Relaxed structures from a DFT study of In on P's site in free-standing monolayer phosphorene

They can include metastable forms and reference structures, such as a clean host or a free molecule. Learned potentials proposed many of the starting structures, and made any amorphous part.

A slab (InP143, charge +2), relaxed in r2SCAN+rVV10:
144
Lattice="19.7268 0 0 0 27.5215 0 0 0 18" pbc="T T F"
P 17.922 25.418 7.34
P 11.391 20.967 7.544
P 14.706 20.959 7.54
P 18.02 20.986 7.53
P 13.044 22.418 7.533
P 19.673 22.455 7.547
P 19.566 26.901 7.475
P 0.016 13.32 7.636
P 3.313 13.325 7.63
P 6.613 13.328 7.638
P 1.627 16.427 7.582
P 4.909 16.428 7.591
P 8.188 16.428 7.594
P 11.478 16.431 7.593
P 14.77 16.427 7.585
P 18.062 16.426 7.579
P 3.266 17.898 7.576
P 6.546 17.896 7.58
P 9.827 17.89 7.577
P 13.121 17.891 7.571
P 16.414 17.894 7.565
P 19.706 17.895 7.566
P 1.612 21.01 7.558
P 4.86 21.045 7.596
P 8.114 21.036 7.581
P 16.349 22.433 7.551
P 3.222 22.515 7.617
P 6.488 22.521 7.61
P 9.775 22.47 7.573
P 14.595 25.458 7.561
P 1.608 25.611 7.574
P 3.386 8.811 7.741
P 14.818 11.846 7.703
P 18.102 11.847 7.691
P 1.668 11.855 7.668
P 4.97 11.865 7.663
P 8.26 11.862 7.678
P 11.541 11.851 7.693
P 9.901 13.321 7.65
P 13.178 13.316 7.655
P 16.456 13.316 7.651
P 8.105 25.713 7.729
P 11.384 25.653 7.71
P 16.274 26.898 7.682
P 1.733 7.344 7.842
P 5.035 7.336 7.812
P 9.973 8.691 7.826
P 0.032 8.758 7.804
P 6.7 8.771 7.774
P 4.794 25.788 7.76
P 13.075 27.048 7.772
P 9.776 27.141 7.835
P 3.109 27.224 7.807
P 6.479 27.199 7.838
P 4.956 2.792 7.94
P 0.042 4.357 7.938
P 3.43 4.381 7.901
P 11.6 7.215 7.934
P 8.309 7.264 7.868
P 18.124 7.274 7.948
P 13.239 8.669 7.865
P 16.475 8.727 7.856
P 8.287 2.708 7.991
P 11.628 2.666 8.035
P 1.736 2.972 7.964
P 9.978 4.132 8.014
P 6.659 4.183 7.974
P 14.883 7.211 7.969
P 13.34 4.064 8.136
P 14.992 2.59 8.213
P 16.653 4.027 8.387
P 18.429 2.715 8.56
P 17.998 24.676 9.438
P 1.597 20.191 9.649
P 11.442 20.175 9.646
P 14.74 20.182 9.642
P 18.039 20.191 9.629
P 13.035 23.18 9.642
P 19.66 23.261 9.639
P 1.529 24.783 9.642
P 0.002 14.177 9.712
P 3.289 14.172 9.711
P 6.578 14.176 9.719
P 9.868 14.185 9.727
P 13.154 14.188 9.728
P 16.442 14.184 9.724
P 1.644 15.641 9.688
P 4.929 15.637 9.696
P 8.217 15.639 9.701
P 11.507 15.648 9.702
P 18.085 15.648 9.688
P 14.796 15.65 9.696
P 3.242 18.725 9.668
P 6.52 18.727 9.673
P 9.798 18.722 9.668
P 13.095 18.719 9.663
P 16.395 18.724 9.653
P 19.684 18.723 9.654
P 4.879 20.194 9.677
P 8.157 20.189 9.667
P 16.337 23.217 9.66
P 3.192 23.318 9.729
P 6.463 23.323 9.716
P 9.755 23.261 9.684
P 11.425 24.676 9.743
P 14.661 24.651 9.655
P 3.354 9.661 9.819
P 6.641 9.655 9.841
P 1.699 11.12 9.789
P 4.997 11.121 9.783
P 8.286 11.107 9.8
P 11.56 11.094 9.815
P 14.833 11.114 9.831
P 18.129 11.119 9.817
P 8.133 24.747 9.764
P 4.824 24.796 9.787
P 13.135 0.182 9.941
P 3.046 0.511 9.946
P 5.059 6.626 9.942
P 9.921 9.637 9.872
P 13.204 9.638 9.901
P 0.055 9.656 9.859
P 16.483 9.657 9.899
P 16.277 27.288 9.871
In 18.847 27.48 9.863
P 9.816 0.315 9.973
P 6.489 0.394 9.959
P 4.832 1.86 10.003
P 6.639 5.093 10.037
P 0.16 5.24 10
P 3.406 5.188 9.999
P 8.315 6.509 9.991
P 1.793 6.697 9.972
P 14.918 1.479 10.149
P 11.541 1.702 10.063
P 8.196 1.819 10.055
P 1.785 2.387 10.111
P 9.938 5.019 10.081
P 11.597 6.465 10.057
P 14.869 6.525 10.119
P 18.179 6.629 10.099
P 13.258 5.014 10.179
P 16.562 5.116 10.333
P 19.344 2.274 10.66

A slab (InP143, charge +2), relaxed in r2SCAN+rVV10:
144
Lattice="19.7268 0 0 0 27.5215 0 0 0 18" pbc="T T F"
P 1.677 25.507 6.825
P 5.09 25.453 6.928
P 3.412 26.884 6.863
P 6.566 13.333 7.045
P 9.86 13.334 7.05
P 1.654 16.452 7.033
P 4.948 16.451 7.027
P 8.245 16.456 7.036
P 11.538 16.461 7.049
P 18.095 16.456 7.049
P 0.013 17.924 7.036
P 3.301 17.92 7.02
P 6.597 17.919 7.022
P 9.893 17.92 7.038
P 13.181 17.928 7.049
P 4.974 21.009 6.998
P 8.298 21.007 7.013
P 1.652 21.054 7.017
P 3.33 22.488 7.007
P 6.643 22.46 6.997
P 9.922 22.506 7.044
P 0.275 27.219 7.01
P 6.543 8.725 7.111
P 9.83 8.694 7.131
P 18.074 11.85 7.089
P 1.632 11.852 7.08
P 4.92 11.862 7.058
P 8.213 11.869 7.054
P 11.499 11.864 7.064
P 14.786 11.859 7.077
P 3.273 13.328 7.052
P 13.146 13.326 7.06
P 16.435 13.32 7.067
P 19.716 13.321 7.064
P 14.817 16.46 7.055
P 16.458 17.928 7.054
P 11.589 21.071 7.053
P 14.868 21.126 7.095
P 18.091 21.079 7.066
P 0.01 22.534 7.064
P 13.211 22.565 7.108
P 16.503 22.602 7.123
P 8.31 25.628 7.105
P 6.62 27.04 7.077
P 8.174 7.241 7.18
P 11.472 7.229 7.217
P 4.895 7.25 7.197
P 3.225 8.692 7.173
P 13.124 8.685 7.158
P 16.409 8.683 7.187
P 19.691 8.679 7.215
P 11.592 25.707 7.209
P 9.906 27.129 7.239
P 4.828 2.636 7.313
P 8.137 2.678 7.303
P 6.466 4.123 7.322
P 9.807 4.125 7.335
P 1.597 7.202 7.317
P 14.764 7.219 7.264
P 18.049 7.212 7.334
P 14.922 25.856 7.33
P 11.464 2.672 7.415
P 13.138 4.107 7.443
P 18.192 25.966 7.356
P 13.186 27.218 7.389
P 3.099 3.999 7.472
P 14.774 2.652 7.629
P 16.467 4.062 7.606
P 16.515 27.366 7.634
P 19.665 3.992 7.854
P 18.046 2.551 8.036
P 1.614 2.88 8.777
P 1.201 0.737 8.865
P 1.71 24.8 8.97
P 3.288 27.469 9.009
P 0.006 14.169 9.147
P 3.292 14.171 9.136
P 6.578 14.171 9.132
P 9.868 14.173 9.137
P 13.156 14.168 9.147
P 1.65 15.639 9.13
P 4.936 15.64 9.124
P 8.224 15.636 9.13
P 11.516 15.633 9.142
P 14.802 15.629 9.147
P 18.09 15.634 9.144
P 6.607 18.746 9.114
P 9.907 18.75 9.131
P 0.03 18.756 9.126
P 3.312 18.752 9.109
P 13.195 18.767 9.142
P 16.471 18.756 9.15
P 1.673 20.224 9.106
P 4.962 20.215 9.097
P 8.258 20.207 9.111
P 11.548 20.22 9.135
P 18.115 20.221 9.144
P 6.635 23.243 9.1
P 3.336 23.311 9.093
P 5.016 24.726 9.053
P 6.487 0.226 9.22
P 3.273 9.61 9.225
P 6.554 9.604 9.182
P 9.833 9.599 9.192
P 13.121 9.604 9.212
P 16.408 9.613 9.236
P 1.63 11.077 9.194
P 4.917 11.074 9.164
P 8.197 11.067 9.157
P 11.477 11.06 9.169
P 14.764 11.068 9.185
P 18.057 11.073 9.202
P 16.446 14.167 9.151
P 14.839 20.23 9.163
P 0.08 23.339 9.163
P 9.915 23.286 9.155
P 13.217 23.339 9.219
P 16.533 23.406 9.24
P 8.258 24.728 9.172
P 4.754 1.609 9.293
P 8.155 6.488 9.303
P 11.433 6.504 9.346
P 4.923 6.557 9.322
P 19.708 9.616 9.256
P 11.541 24.767 9.257
P 14.849 24.821 9.329
P 18.215 24.863 9.308
P 9.759 0.338 9.362
P 8.072 1.758 9.355
P 6.509 5.03 9.385
P 9.796 5.031 9.394
P 14.721 6.532 9.406
P 13.021 0.368 9.521
P 11.37 1.827 9.496
P 3.302 5.078 9.477
P 13.084 5.061 9.484
P 1.644 6.553 9.468
P 17.99 6.633 9.5
P 16.386 5.111 9.604
P 14.64 1.834 9.714
P 16.332 0.418 9.823
P 19.641 5.194 9.755
P 17.924 1.857 10.108
In 19.561 27.368 11.175

A slab (InP143, charge +2), relaxed in r2SCAN+rVV10:
144
Lattice="19.7268 0 0 0 27.5215 0 0 0 18" pbc="T T F"
P 0.001 26.912 7.553
P 1.727 25.54 7.69
P 18 25.54 7.69
P 9.864 27.048 7.828
P 6.611 27.069 7.841
P 13.117 27.069 7.843
P 4.942 25.631 7.88
P 8.229 25.576 7.858
P 11.499 25.576 7.858
P 14.786 25.632 7.88
P 3.301 27.11 7.879
P 16.427 27.111 7.879
P 4.934 2.756 8.048
P 8.219 2.798 7.967
P 11.509 2.799 7.968
P 9.864 22.423 8.033
P 13.156 22.443 8.05
P 14.793 2.757 8.051
P 6.558 4.24 8.104
P 13.17 4.24 8.106
P 9.864 4.26 8.067
P 8.21 20.972 8.133
P 11.518 20.973 8.133
P 6.572 22.443 8.051
P 0.001 22.478 8.073
P 3.286 22.482 8.098
P 16.442 22.483 8.097
P 3.253 4.177 8.217
P 16.474 4.178 8.219
P 8.215 7.33 8.241
P 11.512 7.33 8.242
P 1.647 21.019 8.166
P 4.914 21 8.166
P 14.814 21 8.166
P 18.081 21.019 8.166
P 1.637 7.271 8.326
P 4.926 7.308 8.273
P 14.802 7.307 8.274
P 18.09 7.271 8.327
P 0 8.742 8.343
P 3.268 8.753 8.326
P 6.563 8.782 8.292
P 9.864 8.787 8.282
P 13.164 8.781 8.292
P 16.459 8.753 8.326
P 4.926 11.875 8.344
P 8.218 11.883 8.337
P 11.51 11.883 8.337
P 14.801 11.876 8.344
P 6.57 13.341 8.343
P 9.864 13.343 8.34
P 13.158 13.341 8.344
P 1.642 16.446 8.324
P 4.924 16.445 8.32
P 8.215 16.445 8.314
P 11.513 16.445 8.314
P 14.804 16.445 8.321
P 18.086 16.446 8.324
P 0.001 17.914 8.294
P 3.283 17.913 8.291
P 6.569 17.906 8.283
P 9.864 17.901 8.277
P 13.159 17.906 8.283
P 16.445 17.913 8.291
P 1.66 2.647 8.379
P 18.066 2.647 8.379
P 0 4.089 8.366
P 1.642 11.869 8.353
P 18.086 11.869 8.354
P 0.001 13.337 8.354
P 3.282 13.339 8.35
P 16.446 13.339 8.35
P 1.632 24.954 9.838
P 18.096 24.955 9.839
P 6.662 0.336 9.939
P 13.066 0.337 9.941
P 9.864 0.363 9.923
In 0 0.169 9.962
P 8.251 1.821 9.998
P 11.476 1.821 9.999
P 8.231 24.839 9.987
P 11.497 24.839 9.987
P 4.962 24.886 10.008
P 14.766 24.886 10.008
P 3.413 0.3 10.052
P 16.314 0.299 10.054
P 5.027 1.754 10.059
P 14.701 1.755 10.061
P 6.576 23.397 10.085
P 9.864 23.375 10.073
P 13.152 23.397 10.085
P 0.001 23.496 10.079
P 3.279 23.474 10.132
P 16.45 23.474 10.131
P 6.587 4.949 10.241
P 13.141 4.949 10.243
P 9.864 4.954 10.208
P 3.315 4.946 10.326
P 16.412 4.946 10.328
P 4.951 6.42 10.339
P 8.224 6.415 10.297
P 11.503 6.416 10.298
P 14.776 6.421 10.34
P 6.572 18.804 10.347
P 9.864 18.804 10.338
P 13.156 18.804 10.347
P 1.64 20.284 10.291
P 4.93 20.276 10.294
P 8.218 20.266 10.27
P 11.51 20.266 10.269
P 14.798 20.276 10.293
P 18.088 20.284 10.291
P 1.878 1.787 10.446
P 17.849 1.787 10.447
P 0 4.948 10.429
P 1.662 6.41 10.406
P 18.066 6.41 10.406
P 0 9.561 10.438
P 3.288 9.562 10.426
P 6.576 9.567 10.402
P 9.864 9.567 10.394
P 13.152 9.567 10.401
P 16.44 9.562 10.426
P 1.644 11.031 10.442
P 4.931 11.032 10.43
P 8.22 11.032 10.421
P 11.508 11.032 10.42
P 14.797 11.032 10.43
P 18.084 11.032 10.442
P 0.001 14.177 10.442
P 3.286 14.177 10.439
P 6.574 14.18 10.432
P 9.864 14.182 10.43
P 13.154 14.18 10.433
P 16.442 14.177 10.439
P 1.643 15.648 10.427
P 4.929 15.646 10.424
P 8.218 15.645 10.418
P 11.51 15.645 10.418
P 14.799 15.646 10.425
P 18.085 15.648 10.427
P 0.001 18.81 10.357
P 3.283 18.811 10.355
P 16.445 18.812 10.355

A slab (InP143, charge +1, net moment 1 μB), relaxed in r2SCAN+rVV10:
144
Lattice="19.7268 0 0 0 27.5215 0 0 0 18" pbc="T T F"
P 19.632 27.174 6.907
P 1.755 2.933 6.983
P 14.667 25.558 7.048
P 18.013 25.682 6.989
P 3.223 27.148 7.041
P 4.977 2.821 7.127
P 8.147 25.647 7.122
P 11.421 25.631 7.127
P 1.547 25.712 7.098
P 4.863 25.663 7.096
P 6.514 27.13 7.097
P 9.792 27.113 7.146
P 16.309 27.066 7.125
P 8.276 2.752 7.229
P 0.014 4.271 7.178
P 3.407 4.375 7.161
P 8.159 21.029 7.249
P 3.228 22.533 7.209
P 6.522 22.51 7.202
P 9.812 22.485 7.195
P 13.096 22.497 7.214
P 16.404 22.533 7.234
P 19.685 22.523 7.213
P 13.07 27.086 7.155
P 18.332 2.588 7.302
P 11.577 2.693 7.313
P 6.657 4.244 7.259
P 9.953 4.19 7.331
P 3.269 17.926 7.329
P 6.554 17.927 7.33
P 9.845 17.93 7.34
P 13.138 17.935 7.343
P 16.424 17.934 7.343
P 19.709 17.929 7.334
P 11.462 21.018 7.261
P 1.598 21.053 7.256
P 4.868 21.057 7.254
P 14.765 21.058 7.274
P 18.041 21.06 7.266
P 13.286 4.093 7.436
P 11.569 7.248 7.443
P 1.683 7.306 7.373
P 4.992 7.327 7.361
P 8.277 7.293 7.391
P 18.103 7.256 7.439
P 0.01 8.74 7.404
P 9.939 8.734 7.422
P 16.466 8.721 7.443
P 3.328 8.779 7.379
P 6.645 8.781 7.393
P 1.655 11.866 7.393
P 4.95 11.868 7.393
P 8.245 11.868 7.404
P 11.531 11.861 7.413
P 14.811 11.861 7.419
P 18.093 11.862 7.408
P 0.007 13.333 7.389
P 3.3 13.334 7.382
P 6.596 13.334 7.387
P 9.889 13.332 7.397
P 13.17 13.331 7.402
P 16.449 13.331 7.4
P 1.626 16.458 7.352
P 4.914 16.457 7.351
P 8.203 16.462 7.355
P 11.495 16.469 7.362
P 14.782 16.467 7.362
P 18.066 16.463 7.357
P 14.887 2.561 7.51
P 14.861 7.218 7.461
P 13.223 8.693 7.454
P 16.604 3.924 7.61
P 19.4 0.994 8.736
P 1.621 2.035 9.011
P 3.18 0.471 9.108
P 18.058 24.921 9.103
P 16.412 0.186 9.216
P 6.492 0.421 9.192
P 4.866 1.907 9.184
P 8.156 24.85 9.225
P 11.432 24.833 9.229
P 1.572 24.942 9.21
P 4.871 24.896 9.209
P 14.715 24.892 9.18
P 13.059 0.242 9.301
P 9.786 0.354 9.261
P 8.174 1.851 9.282
P 0.081 4.934 9.342
P 3.359 4.981 9.323
P 6.498 23.404 9.263
P 9.792 23.371 9.261
P 13.097 23.39 9.279
P 19.684 23.446 9.269
P 3.211 23.455 9.265
P 16.393 23.465 9.292
P 11.477 1.766 9.356
P 6.621 4.969 9.388
P 1.702 6.428 9.434
P 4.992 6.455 9.428
P 3.255 18.8 9.4
P 6.533 18.803 9.4
P 9.823 18.797 9.413
P 13.126 18.808 9.415
P 16.414 18.806 9.415
P 19.699 18.803 9.405
P 1.613 20.273 9.364
P 4.89 20.276 9.363
P 8.178 20.269 9.364
P 11.468 20.264 9.374
P 14.77 20.278 9.38
P 18.057 20.275 9.372
P 14.796 1.582 9.527
P 9.909 4.938 9.45
P 13.215 4.909 9.526
P 8.275 6.423 9.463
P 11.57 6.39 9.519
P 14.88 6.358 9.546
P 18.17 6.398 9.516
P 0.029 9.571 9.494
P 3.318 9.577 9.479
P 6.613 9.582 9.49
P 9.901 9.572 9.509
P 13.191 9.566 9.529
P 16.469 9.574 9.524
P 1.67 11.045 9.485
P 4.961 11.048 9.484
P 8.259 11.048 9.497
P 11.547 11.036 9.506
P 14.825 11.044 9.516
P 18.112 11.042 9.502
P 0 14.183 9.469
P 3.287 14.181 9.464
P 6.576 14.183 9.467
P 9.866 14.19 9.474
P 13.153 14.191 9.479
P 16.44 14.188 9.477
P 1.642 15.652 9.451
P 4.928 15.651 9.451
P 8.217 15.654 9.455
P 11.508 15.66 9.461
P 14.796 15.659 9.461
P 18.084 15.655 9.456
P 16.547 4.898 9.624
In 18.379 27.143 11.093

A slab (InP143, charge +1, net moment 1 μB), relaxed in r2SCAN+rVV10:
144
Lattice="19.7268 0 0 0 27.5215 0 0 0 18" pbc="T T F"
P 16.308 26.85 6.934
P 18.192 2.705 7.1
P 14.65 25.414 7.134
P 18.058 25.514 7.121
P 13.098 26.988 7.137
P 11.57 2.714 7.213
P 14.873 2.71 7.157
P 8.277 2.72 7.301
P 16.545 4.143 7.306
P 6.633 4.187 7.334
P 9.923 4.184 7.285
P 13.221 4.182 7.25
P 11.416 25.569 7.266
P 9.807 27.07 7.272
P 19.441 27.223 7.262
P 5.002 2.714 7.394
P 0.096 4.156 7.362
P 3.353 4.179 7.367
P 1.676 7.272 7.423
P 4.974 7.304 7.396
P 8.265 7.315 7.368
P 11.557 7.301 7.364
P 14.851 7.288 7.374
P 18.121 7.285 7.402
P 0.04 8.746 7.435
P 3.311 8.748 7.437
P 6.614 8.778 7.413
P 9.915 8.775 7.399
P 13.207 8.759 7.403
P 16.485 8.761 7.413
P 11.433 21.005 7.424
P 14.755 21.011 7.409
P 18.074 21.057 7.436
P 9.803 22.497 7.404
P 13.086 22.459 7.366
P 16.398 22.487 7.383
P 19.71 22.539 7.446
P 8.13 25.632 7.358
P 6.519 27.141 7.388
P 1.719 2.684 7.541
P 1.654 11.875 7.469
P 4.941 11.876 7.468
P 8.233 11.883 7.461
P 11.523 11.888 7.451
P 14.809 11.887 7.452
P 18.096 11.881 7.46
P 0.013 13.347 7.476
P 3.296 13.343 7.48
P 6.582 13.344 7.477
P 9.874 13.352 7.469
P 13.164 13.357 7.464
P 16.454 13.352 7.468
P 1.631 16.473 7.492
P 4.909 16.474 7.495
P 8.189 16.474 7.488
P 11.483 16.471 7.476
P 14.78 16.469 7.47
P 18.074 16.47 7.477
P 3.269 17.943 7.499
P 6.546 17.943 7.491
P 9.834 17.936 7.48
P 13.13 17.935 7.466
P 16.426 17.937 7.467
P 19.714 17.941 7.484
P 1.623 21.079 7.481
P 4.855 21.115 7.498
P 8.138 21.061 7.459
P 3.219 22.591 7.487
P 6.512 22.554 7.466
P 4.799 25.748 7.466
P 1.487 25.93 7.591
P 3.212 27.294 7.601
P 18.397 1.19 8.786
P 16.447 0.176 8.983
P 13.227 0.339 9.213
P 14.921 1.761 9.178
P 9.936 0.405 9.344
P 11.614 1.834 9.28
P 14.715 24.826 9.303
P 17.999 24.886 9.293
P 8.323 1.894 9.392
P 13.211 4.926 9.371
P 16.501 4.91 9.421
P 6.645 4.992 9.434
P 9.927 4.963 9.394
P 8.294 6.446 9.44
P 11.581 6.413 9.428
P 14.856 6.385 9.437
P 13.091 23.347 9.426
P 16.378 23.393 9.434
P 11.462 24.83 9.392
P 6.654 0.461 9.465
P 5.065 1.969 9.508
P 0.016 4.932 9.465
P 3.358 4.965 9.463
P 1.678 6.397 9.502
P 4.99 6.448 9.473
P 18.113 6.414 9.476
P 0.021 9.557 9.532
P 3.311 9.556 9.535
P 6.609 9.562 9.517
P 9.9 9.56 9.506
P 13.185 9.557 9.506
P 16.462 9.56 9.514
P 4.956 11.022 9.548
P 8.254 11.029 9.539
P 11.542 11.028 9.528
P 14.821 11.032 9.531
P 18.104 11.028 9.541
P 13.12 18.776 9.55
P 16.412 18.782 9.549
P 11.468 20.241 9.534
P 14.763 20.249 9.521
P 18.052 20.256 9.536
P 6.511 23.421 9.537
P 9.811 23.376 9.473
P 19.635 23.429 9.511
P 4.873 24.909 9.546
P 8.18 24.862 9.469
P 1.665 11.025 9.551
P 3.283 14.165 9.574
P 6.572 14.164 9.571
P 9.862 14.171 9.563
P 13.15 14.174 9.559
P 16.436 14.172 9.561
P 19.722 14.168 9.569
P 1.639 15.635 9.578
P 4.926 15.632 9.581
P 8.212 15.635 9.574
P 11.503 15.642 9.565
P 14.793 15.644 9.561
P 18.079 15.641 9.566
P 3.255 18.783 9.587
P 6.532 18.792 9.575
P 9.82 18.776 9.565
P 19.695 18.785 9.568
P 1.611 20.253 9.572
P 4.888 20.261 9.583
P 8.179 20.253 9.557
P 3.196 23.476 9.566
P 1.522 24.939 9.595
P 3.34 0.618 9.679
P 1.72 2.041 9.661
In 0.087 0.338 11.066

A slab (InP143, charge +1, net moment 1 μB), relaxed in r2SCAN+rVV10:
144
Lattice="19.7268 0 0 0 27.5215 0 0 0 18" pbc="T T F"
P 0.001 26.919 7.53
P 1.729 25.547 7.664
P 17.999 25.547 7.663
P 4.942 25.636 7.848
P 8.228 25.581 7.822
P 11.498 25.581 7.821
P 14.785 25.635 7.846
P 6.61 27.078 7.809
P 9.864 27.056 7.795
P 13.117 27.077 7.807
P 16.425 27.117 7.849
P 8.217 2.805 7.941
P 11.511 2.806 7.942
P 3.303 27.118 7.852
P 4.931 2.763 8.035
P 14.796 2.763 8.035
P 9.864 4.269 8.04
P 6.569 22.444 8.012
P 9.864 22.423 7.989
P 13.158 22.444 8.011
P 6.556 4.25 8.088
P 13.172 4.25 8.089
P 1.646 21.021 8.146
P 4.91 21 8.139
P 8.209 20.97 8.093
P 11.518 20.97 8.093
P 14.818 21 8.138
P 18.082 21.021 8.145
P 0.001 22.48 8.054
P 3.284 22.486 8.073
P 16.444 22.486 8.072
P 3.248 4.183 8.22
P 16.479 4.183 8.22
P 8.214 7.338 8.235
P 11.514 7.338 8.235
P 1.636 7.277 8.348
P 4.923 7.315 8.281
P 14.805 7.314 8.282
P 18.092 7.277 8.348
P 3.266 8.761 8.347
P 6.561 8.792 8.299
P 9.864 8.797 8.283
P 13.167 8.791 8.299
P 16.462 8.761 8.347
P 8.216 11.886 8.347
P 11.511 11.886 8.346
P 9.864 13.347 8.346
P 1.641 16.444 8.331
P 4.922 16.442 8.32
P 8.214 16.441 8.305
P 11.514 16.441 8.304
P 14.806 16.441 8.319
P 18.087 16.444 8.33
P 0.001 17.913 8.295
P 3.282 17.912 8.288
P 6.567 17.904 8.267
P 9.864 17.898 8.256
P 13.161 17.904 8.267
P 16.446 17.912 8.286
P 1.658 2.651 8.381
P 18.069 2.651 8.38
P 0 4.095 8.372
P 0 8.75 8.37
P 1.64 11.87 8.383
P 4.924 11.877 8.364
P 14.804 11.878 8.364
P 18.087 11.87 8.383
P 0 13.34 8.383
P 3.279 13.342 8.374
P 6.567 13.345 8.355
P 13.16 13.345 8.355
P 16.448 13.342 8.374
P 1.633 24.961 9.81
P 18.094 24.961 9.81
In 0 0.168 9.941
P 6.665 0.338 9.909
P 13.063 0.337 9.907
P 9.864 0.366 9.89
P 8.232 24.839 9.948
P 11.496 24.84 9.947
P 3.416 0.294 10.027
P 16.311 0.293 10.025
P 5.027 1.755 10.038
P 8.252 1.827 9.966
P 11.476 1.826 9.966
P 14.7 1.754 10.037
P 6.578 23.395 10.044
P 9.864 23.372 10.026
P 13.149 23.396 10.043
P 4.967 24.891 9.973
P 14.76 24.891 9.972
P 0 23.503 10.056
P 3.28 23.481 10.103
P 16.447 23.481 10.102
P 6.59 4.946 10.227
P 13.137 4.946 10.229
P 9.864 4.95 10.184
P 8.22 20.277 10.232
P 11.508 20.277 10.232
P 3.32 4.945 10.33
P 16.408 4.945 10.33
P 4.956 6.42 10.34
P 8.227 6.415 10.284
P 11.5 6.415 10.285
P 14.772 6.421 10.341
P 0 18.822 10.349
P 3.285 18.821 10.344
P 6.576 18.812 10.324
P 9.864 18.812 10.309
P 13.152 18.812 10.323
P 16.442 18.821 10.342
P 1.642 20.294 10.273
P 4.934 20.286 10.268
P 14.794 20.286 10.267
P 18.086 20.294 10.272
P 1.882 1.777 10.441
P 17.845 1.777 10.441
P 0 4.943 10.437
P 1.663 6.407 10.421
P 18.064 6.407 10.421
P 3.291 9.563 10.447
P 6.578 9.567 10.41
P 9.864 9.568 10.396
P 13.149 9.567 10.409
P 16.437 9.563 10.447
P 4.934 11.035 10.447
P 8.221 11.036 10.427
P 11.507 11.036 10.427
P 14.794 11.035 10.447
P 6.576 14.189 10.439
P 9.864 14.191 10.431
P 13.152 14.189 10.439
P 1.644 15.66 10.438
P 4.932 15.658 10.427
P 8.219 15.658 10.413
P 11.509 15.658 10.412
P 14.796 15.659 10.427
P 18.084 15.66 10.438
P 0 9.563 10.466
P 1.646 11.034 10.47
P 18.082 11.034 10.47
P 0 14.188 10.464
P 3.288 14.187 10.456
P 16.44 14.188 10.457

A slab (InP143), relaxed in r2SCAN+rVV10:
144
Lattice="19.7268 0 0 0 27.5215 0 0 0 18" pbc="T T F"
P 0.001 26.91 7.553
P 1.731 25.543 7.697
P 17.996 25.543 7.698
P 6.615 27.074 7.848
P 9.864 27.053 7.841
P 13.113 27.075 7.85
P 8.219 2.789 7.947
P 11.509 2.789 7.947
P 4.948 25.63 7.892
P 8.231 25.573 7.877
P 11.497 25.573 7.876
P 14.78 25.63 7.892
P 3.308 27.112 7.878
P 16.42 27.112 7.879
P 4.935 2.75 8.034
P 14.793 2.751 8.035
P 9.864 4.261 8.023
P 9.864 22.433 8.045
P 6.559 4.242 8.07
P 13.169 4.242 8.071
P 8.212 20.973 8.14
P 11.516 20.973 8.14
P 0 22.483 8.092
P 3.287 22.49 8.115
P 6.573 22.451 8.062
P 13.155 22.451 8.063
P 16.441 22.491 8.116
P 3.249 4.172 8.2
P 16.478 4.172 8.201
P 4.926 7.315 8.239
P 8.216 7.337 8.196
P 11.512 7.337 8.197
P 14.802 7.315 8.24
P 9.864 8.803 8.246
P 1.648 21.026 8.181
P 4.913 21.005 8.182
P 14.815 21.006 8.182
P 18.08 21.026 8.182
P 0 4.084 8.349
P 1.637 7.277 8.302
P 18.09 7.277 8.303
P 0 8.75 8.32
P 3.268 8.762 8.3
P 6.563 8.796 8.257
P 13.164 8.796 8.258
P 16.46 8.762 8.301
P 1.642 11.88 8.344
P 4.927 11.887 8.329
P 8.218 11.893 8.317
P 11.51 11.893 8.318
P 14.801 11.887 8.331
P 18.086 11.88 8.345
P 3.282 13.352 8.349
P 6.57 13.357 8.336
P 9.864 13.361 8.33
P 13.158 13.357 8.337
P 16.446 13.352 8.35
P 8.215 16.45 8.314
P 11.513 16.45 8.315
P 1.642 16.456 8.332
P 4.924 16.452 8.325
P 14.804 16.452 8.326
P 18.086 16.456 8.332
P 0 17.923 8.31
P 3.284 17.923 8.305
P 6.569 17.917 8.29
P 9.864 17.913 8.28
P 13.159 17.917 8.29
P 16.444 17.923 8.305
P 1.659 2.642 8.378
P 18.068 2.642 8.377
P 0 13.349 8.355
P 1.634 24.964 9.844
P 18.095 24.964 9.844
P 6.666 0.349 9.94
P 13.062 0.35 9.942
P 9.864 0.377 9.928
In 0.001 0.178 9.957
P 3.418 0.306 10.046
P 16.309 0.306 10.047
P 5.028 1.77 10.048
P 8.252 1.844 9.982
P 11.475 1.844 9.982
P 14.7 1.771 10.049
P 8.232 24.843 10.006
P 11.496 24.843 10.005
P 4.968 24.895 10.019
P 14.76 24.895 10.019
P 6.578 23.394 10.094
P 9.864 23.37 10.082
P 13.15 23.395 10.095
P 0.001 23.508 10.092
P 3.281 23.485 10.144
P 16.447 23.485 10.145
P 6.591 4.954 10.202
P 9.864 4.957 10.16
P 13.136 4.954 10.203
P 8.228 6.427 10.249
P 11.499 6.427 10.25
P 3.321 4.956 10.3
P 16.407 4.956 10.301
P 4.958 6.432 10.3
P 14.77 6.432 10.302
P 9.864 18.803 10.341
P 1.642 20.289 10.303
P 4.935 20.28 10.306
P 8.22 20.274 10.275
P 11.508 20.274 10.276
P 14.793 20.28 10.306
P 18.086 20.289 10.304
P 1.882 1.79 10.447
P 17.847 1.79 10.447
P 0.001 4.955 10.403
P 1.664 6.417 10.377
P 18.064 6.418 10.378
P 0.001 9.562 10.414
P 3.291 9.562 10.399
P 6.578 9.564 10.367
P 9.864 9.565 10.358
P 13.149 9.564 10.368
P 16.437 9.562 10.4
P 1.646 11.032 10.424
P 4.934 11.034 10.406
P 8.221 11.037 10.392
P 11.507 11.036 10.393
P 14.794 11.034 10.408
P 18.082 11.032 10.425
P 0.001 14.18 10.442
P 3.288 14.179 10.437
P 6.576 14.179 10.426
P 9.864 14.181 10.421
P 13.152 14.179 10.427
P 16.44 14.179 10.438
P 1.644 15.651 10.429
P 4.932 15.651 10.423
P 8.219 15.653 10.414
P 11.508 15.653 10.414
P 14.796 15.651 10.424
P 18.084 15.651 10.429
P 0.001 18.816 10.37
P 3.285 18.815 10.366
P 6.577 18.804 10.353
P 13.151 18.804 10.354
P 16.443 18.815 10.367
